Pd2CuAl3 [P-3m1], neutral Al vacancy (14-fold site), 36-atom cell, from the pure elements / SevenNet-l3i5 (machine-learned potential) / formation energy 1.0 eV
In4Al2P5Sb [P1], neutral Sb interstitial, 48-atom cell, from the pure elements / PET-OMAD-S (machine-learned potential) / formation energy 3.2 eV
Mg4LaZn8 intermetallic [C2/m], neutral vacancy on the zinc sublattice (site 2 of 4), vs. pure elements, 26 atoms/cell / r2SCAN+SOC (remark: doubtful: it includes the strain energy of another functional's geometry) / formation energy 1.2 eV
Zr2TiGeO8 [C222], neutral vacancy on the zirconium sublattice, vs. pure elements, 48 atoms/cell / MACE-MPA-0 (machine-learned potential) / formation energy 13.3 eV
potassium yttrium copper selenide K2Y4Cu4Se9 [C2/m], neutral vacancy on the copper sublattice (5-fold site), vs. pure elements, 38 atoms/cell / DFT-HSE06 (remark: doubtful: it includes the strain energy of another functional's geometry) / formation energy 1.1 eV
Hg2Zn5S4Se3 [Cm], neutral vacancy on the mercury sublattice (next to 1 S and 3 Se), vs. pure elements, 42 atoms/cell / N12 (remark: doubtful: it includes the strain energy of another functional's geometry) / formation energy 1.2 eV
CaYPd6 intermetallic [P4/mmm], neutral vacancy on the calcium sublattice, vs. pure elements, 32 atoms/cell / DFT-r2SCAN / formation energy 3.8 eV
La3Pt2Si4 [C2/m], neutral La vacancy (site 2 of 2), 27-atom cell, from the pure elements / WC (remark: doubtful: it includes the strain energy of another functional's geometry) / formation energy 5.0 eV
W6PCl17 [Imm2], neutral interstitial chlorine, vs. pure elements, 24 atoms/cell / DFT-r2SCAN (remark: doubtful: it includes the strain energy of another functional's geometry) / formation energy 1.4 eV
GeSiCSn [I212121], neutral Ge-on-Sn antisite, 32-atom cell, from the pure elements / DFT-HSE06 / formation energy -0.3 eV
Ba2WAlO6 [I4/mmm], neutral Ba vacancy, 30-atom cell, from the pure elements / DFT-HSE06 (remark: doubtful: it includes the strain energy of another functional's geometry) / formation energy 2.3 eV
TiHf2C2N [P3m1], neutral antisite carbon on the nitrogen sublattice, vs. pure elements, 24 atoms/cell / DFT-PBEsol / formation energy 1.9 eV
PdNi2Ge2Si [P4mm], neutral Ge vacancy (next to 4 Ni, 4 Pd and 1 Si), 24-atom cell, from the pure elements / PET-OMat-S (machine-learned potential) / formation energy -0.2 eV
yttrium palladium arsenide YPdAs [P4/nmm], neutral helium interstitial, vs. pure elements, 24 atoms/cell / r2SCAN+SOC (remark: doubtful: it includes the strain energy of another functional's geometry) / formation energy 1.7 eV
Pb3Sn3SeTe5 [P2/m], neutral vacancy on the lead sublattice (next to 2 Se and 4 Te), vs. pure elements, 24 atoms/cell / r2SCAN+rVV10 (remark: doubtful: it includes the strain energy of another functional's geometry) / formation energy 1.4 eV
SnGe7Se7Te [Pmm2], neutral Se vacancy (site 3 of 5), 32-atom cell, from the pure elements / PET-OMat-S (machine-learned potential) / formation energy 1.8 eV
TaRuCo intermetallic [P63/mmc], neutral vacancy on the tantalum sublattice, vs. pure elements, 36 atoms/cell / DFT-r2SCAN / formation energy 2.4 eV
Sn6GeO8 [P63mc], neutral O vacancy (site 4 of 4), 30-atom cell, from the pure elements / DFT (LDA) (remark: doubtful: it includes the strain energy of another functional's geometry) / formation energy 3.8 eV
Sc2NiAl8 intermetallic [P4/mmm], neutral interstitial nickel, vs. pure elements, 44 atoms/cell / DFT-HSE06 (remark: doubtful: it includes the strain energy of another functional's geometry) / formation energy -0.4 eV
MgZr4InC2 [P-6m2], neutral Mg vacancy, 32-atom cell, from the pure elements / DFT-r2SCAN / formation energy 1.9 eV
palladium copper selenide PdCu2Se4 [Imma], neutral vacancy on the selenium sublattice (next to 2 Cu and 2 Pd), vs. pure elements, 28 atoms/cell / r2SCAN+D3(BJ)-ATM / formation energy 1.1 eV
Rh7In intermetallic [Fm-3m], neutral vacancy on the rhodium sublattice (next to 12 Rh), 32-atom cell, In-rich growth conditions / r2SCAN+rVV10 / formation energy 2.6 eV
MgPtPdAg intermetallic [Pmmm], neutral antisite magnesium on the platinum sublattice, vs. pure elements, 32 atoms/cell / DFT-PBEsol / formation energy -0.4 eV
Y3AuAl3Si2 [P31m], neutral Au vacancy, 54-atom cell, from the pure elements / MACE-MPA-0 (machine-learned potential) / formation energy 2.1 eV
Ca2Zn7Ga intermetallic [P-4m2], neutral vacancy on the zinc sublattice (site 1 of 5), vs. pure elements, 30 atoms/cell / DFT-HSE06 (remark: doubtful: it includes the strain energy of another functional's geometry) / formation energy 0.6 eV
silver tetraiodomercurate (Ag2HgI4) [I-4], neutral vacancy on the silver sublattice (site 2 of 2), vs. pure elements, 35 atoms/cell / DFT-HSE06 (remark: doubtful: it includes the strain energy of another functional's geometry) / formation energy 1.7 eV
PtPd9Bi2 [P4/mmm], neutral Pd vacancy (site 3 of 4), 24-atom cell, from the pure elements / SCAN+rVV10 (remark: doubtful: it includes the strain energy of another functional's geometry) / formation energy 0.7 eV
Au7Bi intermetallic [Fm-3m], neutral vacancy on the gold sublattice (next to 10 Au and 2 Bi), 32-atom cell, Au-rich growth conditions / PET-OMAD-S (machine-learned potential) / formation energy 0.3 eV
La2Ir3AgGa4 [P-4m2], neutral Ir interstitial, 30-atom cell, from the pure elements / DFT-PBEsol / formation energy 1.0 eV
MnIr7 intermetallic [I4/mmm], neutral vacancy on the iridium sublattice (site 3 of 3), 32-atom cell, Ir-rich growth conditions / DFT-r2SCAN / formation energy 1.8 eV
Sr2Mg4Sn3Bi [P-4m2], neutral Mg-on-Sn antisite (5-fold site), 30-atom cell, from the pure elements / DFT-HSE06 (remark: doubtful: it includes the strain energy of another functional's geometry) / formation energy 2.4 eV
Hf4CN3 [P4/mmm], neutral vacancy on the nitrogen sublattice (site 1 of 2), vs. pure elements, 32 atoms/cell / SevenNet-l3i5 (machine-learned potential) / formation energy 3.4 eV